crystal; space group; functional; result
InAu2BaSe4; I222; r²SCAN+rVV10; average interband ε₂ between 800 and 2500 nm 5.9
AlZnCa; R-3m; r2SCAN meta-GGA; "hyperbolic bandwidth 0.00 eV; average interband ε₂ between 800 and 2500 nm 55"